Calculated properties

r²SCAN shifted to the HSE06 gap gives mercury zinc sulfide (Hg₂ZnS₃) (P3m1, no. 156) a refractive index at long wavelengths of 2.71, an electronic permittivity of 7.33, a refractive index at 589 nm of 2.77, a birefringence at long wavelengths of 0.053, a birefringence at 589 nm of 0.207 and an onset of direct absorption at 1 per μm of 0.99 eV.

r²SCAN+rVV10 shifted to the HSE06 gap gives BrCl₃Rb₄ (Cmmm, no. 65) a refractive index at long wavelengths of 1.56, an electronic permittivity of 2.44, a refractive index at 589 nm of 1.58, a birefringence at long wavelengths of 0.000, a birefringence at 589 nm of 0.000 and a Abbe number of 46.

r²SCAN+rVV10 shifted to the HSE06 gap predicts that Cl₂S₂Zr (C2/m, no. 12) has a refractive index at long wavelengths of 2.25, an electronic permittivity of 5.06, a refractive index at 589 nm of 2.36, a birefringence at long wavelengths of 0.080, a birefringence at 589 nm of 0.100 and an onset of direct absorption at 1 per μm of 3.03 eV.

r²SCAN shifted to the HSE06 gap gives Cs2HoTmO4 (P-3m1) a refractive index at long wavelengths of 1.92, an electronic permittivity of 3.69, a refractive index at 589 nm of 1.95, a birefringence at long wavelengths of 0.044, a birefringence at 589 nm of 0.043 and a Abbe number of 38.

r²SCAN shifted to the HSE06 gap predicts that RbRhSeS (R3m) has a refractive index at long wavelengths of 2.94, an electronic permittivity of 8.62, a refractive index at 589 nm of 3.63, a birefringence at long wavelengths of 0.600, a birefringence at 589 nm of 0.882 and an onset of direct absorption at 1 per μm of 2.14 eV.

r²SCAN shifted to the HSE06 gap predicts that lead holmium sulfide (PbHo₂S₄) (Pnma, no. 62) has a refractive index at long wavelengths of 2.62, an electronic permittivity of 6.85, a refractive index at 589 nm of 2.80, a birefringence at long wavelengths of 0.030, a birefringence at 589 nm of 0.031 and a Abbe number of 12.

r²SCAN+rVV10 shifted to the HSE06 gap gives thallium gallium protactinium chloride (TlGaPaCl₆) (P3̄1c, no. 163) a refractive index at long wavelengths of 1.78, an electronic permittivity of 3.16, a refractive index at 589 nm of 1.81, a birefringence at long wavelengths of 0.054, a birefringence at 589 nm of 0.058 and a Abbe number of 35.

r²SCAN shifted to the HSE06 gap gives Ba₃O₅Si (P4̄3m, no. 215) a refractive index at long wavelengths of 1.79, an electronic permittivity of 3.21, a refractive index at 589 nm of 1.82, a Abbe number of 43, an onset of direct absorption at 1 per μm of 5.02 eV and a calculated onset above band gap of 0.60 eV.

r²SCAN shifted to the HSE06 gap predicts that CFN₂Y (P2₁/m, no. 11) has a refractive index at long wavelengths of 1.96, an electronic permittivity of 3.85, a refractive index at 589 nm of 2.01, a birefringence at long wavelengths of 0.592, a birefringence at 589 nm of 0.648 and a Abbe number of 31.

r²SCAN shifted to the HSE06 gap predicts that BCeS₃ (Pna2₁, no. 33) has a refractive index at long wavelengths of 2.25, an electronic permittivity of 5.06, a refractive index at 589 nm of 2.32, a birefringence at long wavelengths of 0.069, a birefringence at 589 nm of 0.072 and a Abbe number of 25.

r²SCAN+rVV10 shifted to the HSE06 gap gives Ba2SrBi2 (Cmc21) a refractive index at long wavelengths of 2.95, an electronic permittivity of 8.72, a refractive index at 589 nm of 3.97, a birefringence at long wavelengths of 0.005, a birefringence at 589 nm of 0.589 and an onset of direct absorption at 1 per μm of 1.38 eV.

r²SCAN shifted to the HSE06 gap gives barium ytterbium zinc oxide (Ba₅Yb₈Zn₄O₂₁) (I4/m, no. 87) a refractive index at long wavelengths of 1.92, an electronic permittivity of 3.69, a refractive index at 589 nm of 1.95, a birefringence at long wavelengths of 0.009, a birefringence at 589 nm of 0.013 and a Abbe number of 41.

r²SCAN+rVV10 shifted to the HSE06 gap gives CdGa₂Po₄ (I4̄, no. 82) a refractive index at long wavelengths of 3.46, an electronic permittivity of 11.9, a refractive index at 589 nm of 4.41, a birefringence at long wavelengths of 0.048, a birefringence at 589 nm of 0.036 and an onset of direct absorption at 1 per μm of 0.81 eV.

r²SCAN+U shifted to the HSE06 gap predicts that B₂Mg₃MnO₈ (C2/m, no. 12) has a refractive index at long wavelengths of 1.99, an electronic permittivity of 3.97, a refractive index at 589 nm of 2.13, a birefringence at long wavelengths of 0.124, a birefringence at 589 nm of 0.190 and a Abbe number of 7.3.

r²SCAN shifted to the HSE06 gap gives GaO₆PdTe (C2/c, no. 15) a refractive index at long wavelengths of 2.61, an electronic permittivity of 6.81, a refractive index at 589 nm of 3.73, a birefringence at long wavelengths of 0.179, a birefringence at 589 nm of 0.949 and an onset of direct absorption at 1 per μm of 1.65 eV.

r²SCAN+rVV10 shifted to the HSE06 gap predicts that thallium rhodium fluoride (Tl₃RhF₇) (P1, no. 1) has a refractive index at long wavelengths of 2.50, an electronic permittivity of 6.27, a refractive index at 589 nm of 1.67, a birefringence at long wavelengths of 0.486, a birefringence at 589 nm of 0.526 and an onset of direct absorption at 1 per μm of 0.85 eV.